Computed values

Within TASK, a neutral Ta-on-Mo antisite (site 2 of 2) in Ta2Mo2S3Se5 (P3m1) (36-atom cell) is found to have an average DOS within approximately ±0.4 eV of the Fermi level of 0.423 states/eV per atom.
Substitutional mercury on the aluminum site (site 2 of 5) in NbWAl10 (#149) (1/40 substitution) was studied in r²SCAN, where its ΔE_sub equals 2.0 eV.
RbAuTe (#194) was studied in WC (remark: doubtful: it includes the strain energy of another functional's geometry), where its formation energy per atom equals -0.6 eV per atom.
Pb8S5SeTe2 (#10) was studied in LDA, where its calculated energy gap between occupied and unoccupied states equals 0.094 eV.
Within rVV10, substitutional antimony on the selenium site (site 4 of 4) in TiSnPt2Se8 (#2) (1/16 substitution) is found to have an average DOS within approximately ±0.4 eV of the Fermi level of 0.340 states/eV per atom.
Within vdW-DF3-opt1, Rh2Ga2Ge (#164) is found to have an average DOS within approximately ±0.4 eV of the Fermi level of 0.530 states/eV per atom.
SrPbSe2 (P4/mmm) was studied in r²SCAN+SOC (remark: doubtful: it includes the strain energy of another functional's geometry), where its formation energy per atom equals -1.5 eV per atom.
Within optB88-vdW, YTaGe (I4/mmm) is found to have an average DOS within approximately ±0.4 eV of the Fermi level of 0.888 states/eV per atom.
Within LDA, an ultrathin sheet of TiMoReS6 (#8) (2-layer) is found to have a calculated band gap of 0.0 eV.
Within r²SCAN, substitutional tantalum on the niobium site in HfNbCuSi2 (#12) (1/6 substitution) is found to have an average DOS within approximately ±0.4 eV of the Fermi level of 0.252 states/eV per atom.
Substitutional arsenic on the selenium site in Cu2InSeS2 (#9) (1/6 substitution) was studied in BEEF-vdW, where its average DOS within approximately ±0.4 eV of the Fermi level equals 0.474 states/eV per atom.
Substitutional titanium on the hafnium site in HfNbWC3 (#156) (1/4 substitution) was studied in PBEsol, where its average DOS within approximately ±0.4 eV of the Fermi level equals 0.296 states/eV per atom.
CsBr2 (#139) was studied in PBEsol, where its formation energy per atom equals -1.4 eV per atom.
Within LDA, Sn6PbGeSi4 (#21) is found to have an average DOS within approximately ±0.4 eV of the Fermi level of 0.070 states/eV per atom and an energy relative to the composition-weighted average of Sn3GeSi2 and Sn3PbSi2 in their I-4m2 forms of 4.641 meV per atom.
Within HSE06, a film with its surfaces parallel to the (110) planes of CaPtZn3 (~10 Å thick ({112} of the parent tetragonal lattice)) is found to have an average DOS within approximately ±0.2 eV of the Fermi level of 0.320 states/eV per atom.
Within r²SCANh, Zn15CdS10Te6 (#156) (middle dopant pair) (remark: doubtful: it includes the strain energy of another functional's geometry) is found to have a pair interaction energy E_int (negative values indicate attraction) of -0.040 eV.